| Crystal | Symmetry | System | Theory | Volume [Å³/atom] |
|---|---|---|---|---|
| PdCo$_2$Si$_6$ | P$\bar{3}$m1 | (10$\bar{1}$0)-plane biaxial strain: -1.5% | PET-OMAD-S (machine-learned potential) | 13.3 |
| La2Au4CdGe | R-3m | - | PET-OMat-S (machine-learned potential) | 23.5 |
| Nb$_2$N$_2$O | I4/mmm | at p = 4.5 GPa | PET-OMAD-S (machine-learned potential) | 15.2 |
| Pb$_2$TiSnO$_6$ | Pmm2 | (010)-plane biaxial strain: +0.5% | GGA-PBE | 13.9 |